Calculated properties

* Gd3AlO6 [Cmc21], neutral Cu interstitial, 40-atom cell, from the pure elements: r2SCAN (remark: doubtful: it includes the strain energy of another functional's geometry) energy of formation 4.83 eV
* Ba6Ag5Ga [C2/m], neutral Ag vacancy (site 3 of 3), 24-atom cell, from the pure elements: rev-vdW-DF2 (remark: doubtful: it includes the strain energy of another functional's geometry) energy of formation 0.61 eV
* Sn2Ge3SSe4 [Cm], neutral Ge vacancy (site 1 of 3), 30-atom cell, from the pure elements: MACE-MPA-0 (machine-learned potential) energy of formation 0.12 eV
* Sr-Zn-Ga compound SrZn3Ga9 [P-1], neutral Ga vacancy (V(Ga)) (next to 10 Ga, 1 Sr and 3 Zn), 26-atom host supercell, chemical potentials taken from the elemental phases: r2SCAN (remark: doubtful: it includes the strain energy of another functional's geometry) energy of formation 0.12 eV
* InGa2P3 [R3], neutral P-on-Ga antisite (site 1 of 2), 24-atom cell, from the pure elements: PBEsol+D3 (remark: doubtful: it includes the strain energy of another functional's geometry) energy of formation 2.26 eV
* La2Ni4AuSb3 [P-4m2], neutral Sb interstitial, 30-atom cell, from the pure elements: MACE-MPA-0 (machine-learned potential) energy of formation 1.64 eV
* tantalum niobium vanadium nitride (TaNb3VN5) [Amm2], neutral N vacancy (Vac(N)) (site 1 of 5), 50-atom host supercell, chemical potentials taken from the elemental phases: PBEsol energy of formation 4.01 eV
* InGa3As3Sb [Amm2], neutral Ga vacancy (V(Ga)) (next to 2 As and 2 Sb), 32-atom host supercell, chemical potentials taken from the elemental phases: r²SCAN+SOC (remark: doubtful: it includes the strain energy of another functional's geometry) energy of formation 2.73 eV
* KScSeTe [R3m], neutral Se vacancy (V(Se)), 28-atom host supercell, chemical potentials taken from the elemental phases: PBEsol energy of formation 4.11 eV
* BeCdHg6Se8 [P-42m], neutral Se vacancy (next to 1 Be), 32-atom cell, from the pure elements: r2SCAN (remark: doubtful: it includes the strain energy of another functional's geometry) energy of formation 1.37 eV
* Cd2SnGeAs4 [I-42m], neutral antisite Cd on the Sn sublattice (Cd(Sn)), 32-atom host supercell, chemical potentials taken from the elemental phases: HSE06 (remark: doubtful: it includes the strain energy of another functional's geometry) energy of formation 1.09 eV
* scandium rhodium gallium boride (Sc2Rh5GaB2) [P4/mbm], neutral antisite B on the Ga sublattice (B(Ga)), 40-atom host supercell, chemical potentials taken from the elemental phases: PBEsol energy of formation 2.17 eV